Q: What does HISS give for substitutional C on the O site near the amorphous Al2O3/bixbyite In2O3(001) interface (depth in a-Al2O3 = 0.4 Å, relative to interface 1) (remark: one site in one model; a metastable level in HSE06; the defect moves or rebonds away from this site; includes a wider rearrangement of the stack; the same calculation in HSE06 missed its lab check)?
A: The E(+6/+5) − E_V in bixbyite In2O3 is 2.72 eV.